Calculated properties

Compound, Method, Remark, Thermochemical reaction threshold ΔE(0 K) [eV]
ionizing electron collision that splits a free CBr molecule to give Br + C⁺ + 2e, CCSD(T)//ωB97X-D3(BJ), not checked against measurements, 14.52
gas-phase electron-impact dissociative ionization CoI(CO)2 + e⁻ → CO⁺ + CoI(CO) + 2e⁻, CCSD(T)//ωB97X-D3(BJ), not checked against measurements, 15.03
gas-phase negative ion formation via e⁻ + SbO(OH)2 → Sb(OH)2⁻ + O, CCSD(T)//ωB97X-D3(BJ), not checked against measurements, 2.15
the gas-phase dissociative ionization e⁻ + ZnEt(NiPr2) → Zn(NiPr2)⁺ + C2H5 + 2 e⁻, ωB97M-V//ωB97X-D3(BJ), not checked against measurements; a ground state's spin is unsure, 10.01
TeF + F⁺ + 2e⁻ channel in the electron ionization of gas-phase TeF2, B2GP-PLYP-D3(BJ)//ωB97X-D3(BJ), not checked against measurements, 20.95
electron-induced dipolar dissociation of gaseous GeO(OH)2 into GeO(OH)⁺ and OH⁻, B2GP-PLYP-D3(BJ)//ωB97X-D3(BJ), not checked against measurements, 11.41
gas-phase dissociative electron attachment e⁻ + SnMe2(NH2)2 → SnMe2(NH2)⁻ + NH2, ωB97M-V//ωB97X-D3(BJ), not checked against measurements, 1.59
the gas-phase dissociative electron attachment e⁻ + BCl(NEtMe) → BCl⁻ + NEtMe, ωB97M-V//ωB97X-D3(BJ), not checked against measurements, 3.65